We ran rev-vdW-DF2 on F–H bond scission in adsorbed HF on Rh(111) with a F precoverage of 11.9 × 10^14 cm⁻² (surface cell area 1.01 nm²) (remark: not checked against measurements; an adsorbed state may be short-lived) and found that its reaction energy E_rxn, non-interacting separate adsorbates is 2.32 eV.
When the reaction CH3* + H* → CH2* + H2(g) (elimination from an adsorbed fragment; the group's H leaves with the other site's H) at the two atoms of one dimer (Si-CH3 and Si-H) on otherwise H-covered 3C-SiC(001)-2×1 (1.52 nm² cell) is calculated with RPBE//r2SCAN+rVV10 (remark: not checked against measurements), the ΔE_r to the adsorbed product state, prior to desorption is 3.17 eV.
When the reaction Co(CH2CHCH2)(CO)3* + H* → Co(CO)3* + CH3CHCH2* on Co(0001) is calculated with optB88-vdW//rev-vdW-DF2 (remark: this method puts whole depositions too far uphill; a ligand is bound by another atom than usual), the reaction energy E_rxn, non-interacting separate adsorbates is -0.24 eV.
When the reaction CH2* → CH* + H* (decomposition of an adsorbed fragment; the group's H moves to a surface Ge atom that is two bonds from its site) bridging the two atoms of one dimer (Ge and Ge) on otherwise clean Si(001)-(2×1) surface whose top layer is Ge (2.36 nm² supercell) is calculated with RPBE//r2SCAN+rVV10 (remark: not checked against measurements), the ΔE_r is 1.37 eV and the reaction energy (to the product, at the best site found) is 1.23 eV.